DFT results

Calculations on a ferroelectric Pca2_1 ZrO2(001) film sandwiched between Ti-terminated TiN(111) electrodes under short-circuit conditions (8 cation planes thick, rock-salt TiN strained to fit the film, abrupt single-domain model, polarization counted from cubic fluorite, with 1/2 H added for each outermost cation at its top interface, polarized toward the top interface) with PBEsol on r2SCAN+rVV10 geometries (remark: not checked against measurements; includes any change in the interface's reconstruction) yield an energy of H addition to the stoichiometric interface, relative to H2 at 0 K, uncorrected of -1.00 eV per H added.

With PBEsol with a finer k-mesh on r2SCAN+rVV10 geometries, we obtain for a short-circuited metal-insulator-metal stack (metal: Pt(111), insulator: wurtzite AlN(0001)) (8 cation planes thick, fcc Pt strained to fit the film, abrupt single-domain model, with 1/3 H added for each outermost cation at its top interface, polarized toward the top interface) (remark: not checked against measurements; an electrode reconstructed; an electrode reconstructed in the reference capacitor; includes any change in the interface's reconstruction) an energy of H addition to the stoichiometric interface, relative to H2 at 0 K, uncorrected of 0.06 eV per H added.